Calculated properties

crystal	symmetry	case	theory	remark	result
orthorhombic Ga2InP3	#44	-	HSE06	-	computed minimum direct energy gap 2.17 eV
hexagonal TaTl3S2	#187	-	r2SCAN+rVV10	-	average volume per atom 24 Å3/atom
MgAl2SiP4	Pmc21	(010) surface	r2SCAN+rVV10	may be polar	surface energy γ 1.2 J/m^2
orthorhombic PtCo	#51	double counting: fixed, bands: r2scan, kelvin: 600	r2SCAN+DMFT at 600 K with a fixed double counting, paramagnetic, with an assumed rate for phonons	-	DMFT resistivity at 600 K 44 μΩ·cm
hexagonal PbZn2N	#194	-	G0W0@r2SCAN	-	G0W0 electron lifetime at 2 eV 11.1 fs; G0W0 electron inelastic mean free path at 2 eV 12.0 nm; G0W0 electron inelastic mean free path at 5 eV 2.0 nm; G0W0 quasiparticle lifetime of holes 2 eV below the Fermi level 6.6 fs; hole IMFP at 2 eV (G0W0) 4.0 nm
Y3AgCuAuTe6	Cm	-	HSE06	-	computed E_gap 0.8 eV
triclinic Ba4NaGe2ON5 (1-11) surface	#2	-	r²SCAN	-	surface energy γ 0.5 J/m^2
orthorhombic SnBaRb2Te4	#19	temperature: 300	Boltzmann equation in r2SCAN+rVV10	-	mean phonon Γ/ω (r2SCAN+vdW, 300 K) 8.3 %